Computed values

Task: estimate the DFT (r2SCAN) result for tetragonal Fe13Ir3 (space group P4/mmm).
Answer: NN Fe–Fe separation 2.50 Å and Fe–Ir nearest-neighbor distance 2.52 Å

Q: What does r2SCAN+U+rVV10 give for triclinic MnSnGe2Br8 (space group P-1)?
A: The Ge–Br nearest-neighbor distance is 2.54 Å, the Mn–Br nearest-neighbor distance is 2.64 Å and the Sn–Br nearest-neighbor distance is 2.94 Å.

Task: estimate the r2SCAN+rVV10 result for monoclinic MgZnTe2 (space group Cm).
Answer: Zn–Te nearest-neighbor distance 2.63 Å and Mg–Te nearest-neighbor distance 2.75 Å

Q: What does DFT (r2SCAN) give for orthorhombic Ag5Zn6 (space group Immm)?
A: The Ag–Zn nearest-neighbor distance is 2.60 Å.

Q: What does DFT (r2SCAN) give for monoclinic Fe2As3S (space group Pm)?
A: The Fe–S nearest-neighbor distance is 2.26 Å and the Fe–As nearest-neighbor distance is 2.34 Å.

Q: What does r2SCAN+rVV10 give for monoclinic C9H16N2O4S (space group P21)?
A: The H–N nearest-neighbor distance is 1.03 Å, the C–H nearest-neighbor distance is 1.09 Å, the C–O nearest-neighbor distance is 1.23 Å, the C–N nearest-neighbor distance is 1.36 Å and the O–S nearest-neighbor distance is 1.45 Å.

Task: estimate the r2SCAN+U result for orthorhombic BiMnCr2O8 (space group Cmmm).
Answer: Mn–O nearest-neighbor distance 1.89 Å, Cr–O nearest-neighbor distance 1.92 Å and Bi–O nearest-neighbor distance 2.05 Å

Q: What does DFT (r2SCAN) give for rhombohedral Cu2FeTi3S8 (space group R-3m)?
A: The Cu–S nearest-neighbor distance is 2.24 Å, the Ti–S nearest-neighbor distance is 2.43 Å and the Fe–S nearest-neighbor distance is 2.45 Å.

Q: What does DFT (r2SCAN) give for cubic YRh2Al (space group Fm-3m)?
A: The Rh–Al nearest-neighbor distance is 2.78 Å and the Y–Rh nearest-neighbor distance is 2.78 Å.

Q: What does DFT (r2SCAN) give for tetragonal Ti2Ta5Nb (space group I4/mmm)?
A: The Ta–Nb nearest-neighbor distance is 2.85 Å, the NN Ta–Ta separation is 2.85 Å and the Ti–Ta nearest-neighbor distance is 2.85 Å.

Task: estimate the r2SCAN+rVV10 result for monoclinic Ba6P2NSe (space group P21/c).
Answer: Ba–N nearest-neighbor distance 2.72 Å, Ba–Se nearest-neighbor distance 3.17 Å and Ba–P nearest-neighbor distance 3.22 Å

Q: What does DFT (r2SCAN) give for monoclinic Cu2SnF8 (space group C2/m)?
A: The Cu–F nearest-neighbor distance is 1.85 Å and the Sn–F nearest-neighbor distance is 1.97 Å.

Q: What does r2SCAN+rVV10 give for spinel CdSc2Se4?
A: The Cd–Se nearest-neighbor distance is 2.62 Å and the Sc–Se nearest-neighbor distance is 2.70 Å.

Task: estimate the DFT (r2SCAN) result for tetragonal MgMnAu2 (space group P4/mmm).
Answer: Mn–Au nearest-neighbor distance 2.78 Å and Mg–Au nearest-neighbor distance 2.84 Å

Q: What does DFT (r2SCAN) give for tetragonal Li2CdSiS4 (space group I-4)?
A: The Si–S nearest-neighbor distance is 2.13 Å, the Li–S nearest-neighbor distance is 2.40 Å and the Cd–S nearest-neighbor distance is 2.53 Å.

Q: What does DFT (r2SCAN) give for YIrSi (space group P21/c)?
A: The Ir–Si nearest-neighbor distance is 2.34 Å and the Y–Ir nearest-neighbor distance is 2.97 Å.

Task: estimate the DFT (r2SCAN) result for orthorhombic BaCa5Mg2 (space group Immm).
Answer: Ca–Mg nearest-neighbor distance 3.55 Å and Ba–Mg nearest-neighbor distance 4.01 Å

Task: estimate the DFT (r2SCAN) result for rhombohedral ZrTi3Se6 (space group R-3).
Answer: Ti–Se nearest-neighbor distance 2.60 Å and Zr–Se nearest-neighbor distance 2.69 Å

Q: What does DFT (r2SCAN) give for orthorhombic Sc6Cu5Au (space group Cmmm)?
A: The Sc–Cu nearest-neighbor distance is 2.76 Å and the Sc–Au nearest-neighbor distance is 2.85 Å.

Task: estimate the r2SCAN+rVV10 result for monoclinic Fr2Na3Br5 (space group C2/m).
Answer: Na–Br nearest-neighbor distance 2.85 Å and Fr–Br nearest-neighbor distance 3.60 Å

Q: What does DFT (r2SCAN) give for tetragonal Na4ThMo4O16 (space group I41/a)?
A: The Mo–O nearest-neighbor distance is 1.73 Å, the Na–O nearest-neighbor distance is 2.34 Å and the Th–O nearest-neighbor distance is 2.41 Å.

Q: What does DFT (r2SCAN) give for orthorhombic Sc2Rh3Si5 (space group Ibam)?
A: The Rh–Si nearest-neighbor distance is 2.27 Å and the Sc–Si nearest-neighbor distance is 2.90 Å.

Task: estimate the DFT (r2SCAN) result for SrPd3As2 (space group C2/m).
Answer: Pd–As nearest-neighbor distance 2.43 Å, Sr–As nearest-neighbor distance 3.12 Å and Sr–Pd nearest-neighbor distance 3.15 Å

Task: estimate the DFT (r2SCAN) result for monoclinic BaSr2RhO6 (space group P21/c).
Answer: Rh–O nearest-neighbor distance 1.92 Å, Sr–O nearest-neighbor distance 2.47 Å and Ba–O nearest-neighbor distance 2.52 Å